Calculated properties

Compound & System & Functional & Remark & Initial-state Zn 1s XPS shift (std. dev. over atoms) [eV] & Most negative Zn 1s core-level binding-energy shift from the average (initial-state approximation) [eV] & Maximum initial-state Zn 1s CLS (site BE minus the atoms' mean BE) [eV] \\
\hline
a-InGaZnO (In:Ga:Zn = 1:1:2) & 36 Zn atoms, quenched structure 3, no defects & r²SCAN & not checked against measurements; a learned potential made the glass & 0.30 & -0.60 & 0.60 \\
amorphous gallium zinc oxide with an atomic Ga:Zn ratio of 1:2 & 48 Zn atoms, quenched structure 2, no defects & r²SCAN & not checked against measurements; a learned potential made the glass & 0.25 & -0.66 & 0.73 \\
low-density a-InGaZnO$_{4}$ (ρ = 4.75 g/cm³) & 24 Zn atoms, quenched structure 3, no defects & r²SCAN & not checked against measurements; a learned potential made the glass & 0.27 & -0.62 & 0.63 \\
a-InGaZnO (In:Ga:Zn = 1:1:4) & 48 Zn atoms, quenched structure 2, no defects & r²SCAN & not checked against measurements; a learned potential made the glass & 0.25 & -0.47 & 0.55 \\